Simulation summary

substitutional Cl at the O site in a-InGaZnO with In:Ga:Zn = 3:1:1, averaged over sites by r2SCAN (remark: a learned potential made the glass; not checked against measurements; some sites trap no further electrons; some of its traps are shallow in r2SCAN, and may ionise in a larger cell) → (1+/1-) thermodynamic transition level below the conduction band edge -1.14 eV
the aqueous conversion of [Cu(C2H6O7P2)(H2O)]⁻ (distorted T-shaped, singlet, ligand bound by 2 phosphoryl O, protonated at alcohol O and phosphoryl O ×2) to [Cu(C2H6O7P2)(H2O)2]⁻ (tetrahedral, singlet, ligand bound by 2 phosphoryl O, protonated at alcohol O and phosphoryl O ×2), balanced by liquid water; ligand, in any protonation state: 1-hydroxyethane-1,1-diphosphonate by ωB97M-V/SMD//B3LYP-D4 with no outer waters (remark: not checked against measurements) → standard Gibbs energy change at 25 °C 5.8 kJ mol⁻¹
reaction SiBrI⁺(g) → SiI(g) + Br⁺(g) by ωB97M-V//ωB97X-D3(BJ) (remark: not checked against measurements) → D(0 K) 6.34 eV
low-density amorphous structure of InGaZnO₄ at 5.53 grams per cubic centimetre, Zn atom (bonded to 4 O; to 5 O without the defect; 2.66 Å from the defect) at an O vacancy holding one H (charge -1; as H on metal; the missing O was bonded to 1 In, 1 Ga and 2 Zn; nearest metals Ga at 1.9 Å, Zn at 2.0 Å, In at 2.2 Å, Zn at 2.7 Å and Ga at 3.5 Å) by r2SCAN (remark: such values missed their lab check; a learned potential made the glass; it may ionize in a larger cell; metals trap two of the electrons, and in HSE06 such forms are almost never as stable as charge +1) → C_Q (e²qQ/h) of ⁶⁷Zn -15.4 MHz, quadrupolar asymmetry 0.78
titanium disilicide (Cmcm), titanium antisite on the silicon site (Ti_{Si}), Wyckoff 4c site of Si, shortest interatomic distance 2.51 Å (to Si) by PBEsol + dilute-defect thermodynamics (remark: not checked against measurements) → E_f,eff (low T, stoichiometric composition) 2.95 eV
amorphous InGaZnO_x (In/Ga/Zn molar ratio 2/1/1), O atom (neighbours Zn at 1.99 Å (which has 4 O), In at 2.07 Å (5 O), In at 2.24 Å (6 O); 2.63 Å from the defect) at interstitial H (charge -1; as H on metal; nearest metals In at 1.7 Å, In at 2.1 Å, Zn at 2.5 Å, In at 3.2 Å and In at 3.4 Å) by LAK ΔSCF on r2SCAN geometries (remark: not checked against measurements; a learned potential made the glass; usually not the lowest form at this charge; includes a lasting rearrangement of the glass; without the cell's charged background, about 0.2 eV higher per unit of positive charge) → core-electron binding energy shift ΔCEBE of O 1s from the O mean in the defect-free film -0.95 eV
the reaction Rh(CH2CHCH2)3* + O* → Rh(CH2CHCH2)2(CH2CHCH)* + OH* on Rh(111) precovered with 10.2 O per nm², 1.57 nm² cell by optB88-vdW//rev-vdW-DF2 (remark: the same calculation in rev-vdW-DF2 missed its lab check on clean surfaces' barriers; the clean surface's cell may differ in width; it binds differently on the clean surface) → difference in gas-referenced transition-state energy between the covered and clean surfaces (covered − clean) 1.66 eV
intermediate in the gas-phase ligand-exchange reaction Al(C₂H₅)₃ + Al(CH₃)₃ → Al(C₂H₅)₂(CH₃) + Al(C₂H₅)(CH₃)₂, total spin 0, having both the existing and the new bonds by PW6B95-D3(BJ)//ωB97X-D3(BJ) (remark: not checked against measurements) → enthalpy change from the free reactants at 298 K -96.9 kJ mol⁻¹
gaseous CHF2I, name: difluoroiodomethane by ωB97X-D3(BJ) → distance between the carbon and hydrogen atoms 1.090 Å, r(C-F) (center to ligand) 1.345 Å, distance between the carbon and iodine atoms 2.134 Å, angle subtended at C by two F atoms 108 degrees, θ_F-C-H 110 degrees, θ_F-C-I 110 degrees
amorphous In-Ga-Zn oxide (In:Ga:Zn = 1:1:4), Zn atom (neighbours O at 1.91, 1.95, 1.97 and 2.06 Å; H at 1.76 Å; nearest metal Ga at 3.08 Å; 1.76 Å from the defect) at interstitial H (charge 0; as H on metal; nearest metals Zn at 1.7 Å, Zn at 1.8 Å, Ga at 3.1 Å, Ga at 3.2 Å and Zn at 3.7 Å) by HSE06 on r2SCAN geometries (remark: a learned potential made the glass; the structure isn't a minimum in HSE06; this form is never the stable one in HSE06) → s-orbital spin population in the atom's PAW sphere -0.016 electrons, on-site p spin magnetisation within the PAW radius -0.008 electrons, on-site d spin population (PAW sphere) 0.082 electrons
single Zn atom on free-standing monolayer 1H-MoSe₂ with a V_MoSe6 vacancy complex (one Mo and its six Se neighbours missing) by r2SCAN+rVV10 (remark: this method missed its lab check; the empty opening is metastable) → E_bind at the most favourable binding site, free-atom reference, positive when bound 3.38 eV, most favourable site energy per Zn atom relative to bulk Zn -1.70 eV, energy at the most stable site relative to an adatom on the pristine sheet -3.18 eV
Al(iPr-amd)Cl₂ on the Al/Co-terminated CoAl(110) surface, iPr-amd: N,N'-diisopropylacetamidinate by detailed balance with unit sticking on optB88-vdW//rev-vdW-DF2 (remark: the same calculation in rev-vdW-DF2 missed its lab check on binding energies; the program warned about an electronic state) → log10 of the thermal desorption rate constant k_des in s⁻¹ at 200 °C 3.7, log10 of the thermal desorption rate constant k_des in s⁻¹ at 300 °C 6.6, log10 of the thermal desorption rate constant k_des in s⁻¹ at 400 °C 8.7
ferroelectric orthorhombic zirconium(IV) oxide, lead on the zirconium site (Pb_{Zr}) by r2SCAN with HSE06 band edges (remark: such peaks were too low in GaN) → PL peak position for radiative hole capture by the -2 charge state 2.00 eV
the reaction TiI4* + H* → TiI3* + HI* on Si-terminated TiSi(210) (axes b < c < a) by harmonic transition-state theory on RPBE//rev-vdW-DF2 (remark: probably too high; no saddle, and the path may rise further) → log10 of the site-normalized forward rate constant in s⁻¹ at unit coverages, 200 °C -3.5, log10 of the site-normalized forward rate constant in s⁻¹ at unit coverages, 300 °C -0.3, log10 of the site-normalized forward rate constant in s⁻¹ at unit coverages, 400 °C 1.9, log10 of the site-normalized backward rate constant in s⁻¹ at unit coverages, 300 °C 4.1
wurtzite BeO, stress-free, single domain by LDA (remark: not checked against measurements) → piezoelectric tensor element e33 0.45 C m⁻², piezoelectric tensor element e31 -0.26 C m⁻², piezoelectric tensor element e15 -0.11 C m⁻², effective e31 of a clamped film -0.35 C m⁻²
Hf(NEt2)4 adsorbed on amorphous Al2O3 with 7.2 OH per nm², coverage 0.45 per nm², reacted: HfC16H41N4 (with H from the surface, on O) by r2SCAN+rVV10 (remark: not checked against measurements; one small patch, and a learned potential made the glass; the surface is metastable, as it has a lower form; other products may be lower) → E_ads for reactive adsorption from the gas phase (negative if exothermic) -2.52 eV
adlayer of cod on Si-terminated IrSi(011) (axes b < a < c), 1.57 nm² cell, cod: 1,5-cyclooctadiene by r2SCAN+rVV10//rev-vdW-DF2 (remark: not checked against measurements; a forced packing, past saturation) → adsorption energy per adsorbate averaged over the adlayer, 4.4 per square nanometre, negative if bound -0.33 eV
pre-reaction complex of the gas-phase ligand exchange In(CH₃)₃ + Al(CH₃)₂Cl → In(CH₃)₂Cl + Al(CH₃)₃, multiplicity: singlet by PW6B95-D3(BJ)//ωB97X-D3(BJ) (remark: not checked against measurements) → enthalpy change from the free reactants at 298 K -64.2 kJ mol⁻¹
wurtzite-type AlN with zinc substituted on 8.33% and titanium on 8.33% of the cation sites, relaxed lattice parameters and positions (zero stress), one Al₄₀Zn₄Ti₄N₄₈ SQS, no configurational averaging by r2SCAN → static dielectric constant in the c-plane, strain-clamped 8.78, static dielectric constant parallel to c at constant strain, ε_∥^S 11.48
free pair of neutral potassium and antimony atoms, lowest unrestricted SCF solution located by scalar-relativistic r2SCAN → mean-square total spin ⟨S²⟩ at a distance of 2 Å 0.00, mean-square total spin ⟨S²⟩ at a distance of 2.2 Å 0.00, mean-square total spin ⟨S²⟩ at a distance of 2.4 Å 2.01, mean-square total spin ⟨S²⟩ at a distance of 2.6 Å 2.01, mean-square total spin ⟨S²⟩ at a distance of 2.8 Å 2.01
hydroxylated (101) surface of α-cristobalite SiO₂, 4.9 OH nm⁻², all single silanols, reaction O-GaEt2* + NH3 → O-GaEt(NH2)* + C2H6 (co-reactant's ligand exchange; following O-H* + GaEt3 → O-GaEt2* + C2H6; the grafted Ga is bonded to one O and one OH of the surface), 1.63 nm² supercell by transition-state theory on ωB97M-V//r2SCAN+rVV10 with a CCSD(T) cluster correction (remark: r2SCAN+rVV10 missed its lab check on barriers) → log rate (base 10, s⁻¹ per free site) with the gas at 1 Torr as the initial state, at 200 °C -2.5, log rate (base 10, s⁻¹ per free site) with the gas at 1 Torr as the initial state, at 300 °C -1.7, log rate (base 10, s⁻¹ per free site) with the gas at 1 Torr as the initial state, at 400 °C -1.2, log10 of the rate constant in s⁻¹ from the adsorbed state at 100 °C -5.4, log10 of the rate constant in s⁻¹ from the adsorbed state at 200 °C -1.8, log10 of the rate constant in s⁻¹ from the adsorbed state at 300 °C 0.6
amorphous In-Ga-Zn oxide (In:Ga:Zn = 2:2:1), 13 non-hydroxyl O atoms (those within 4 Å of the defect) at interstitial H (charge +1; as a hydroxyl; nearest metals Ga at 2.3 Å, Ga at 2.4 Å, Ga at 2.6 Å, Zn at 2.7 Å and In at 2.7 Å) by r2SCAN (remark: not checked against measurements; a learned potential made the glass; without the cell's charged background, about 0.2 eV higher per unit of positive charge) → average initial-state O 1s BE shift vs. the same atoms in the defect-free cell 0.09 eV
product complex of the gas-phase protolysis Ru(EtCp)2 + HCl → Ru(EtCp)Cl + EtCpH, singlet; EtCpH: 1-ethylcyclopentadiene by ωB97X-D3(BJ) → H-C bond distance (bond that forms during the reaction) 1.09 Å, MBO(H–C) for the bond formed during the reaction 0.94
F–Si(100)(2×1) with one Si–F bond per dimer atom, surface F atom (bonded to B of the adsorbate; 0.5 Å above the adsorbate-free surface's top heavy atom) beside reacted BCl3 (split into BCl2F (with F from the slab, with no bond to the surface) and Cl (on Si)), adsorbed at an areal density of 0.85/nm² by r2SCAN on r2SCAN+rVV10 geometries (remark: other products may be lower) → ground-state partial charge on F from Bader analysis -0.83 e, net Bader charge of the core-ionized fluorine atom, core-hole charge included -0.03 e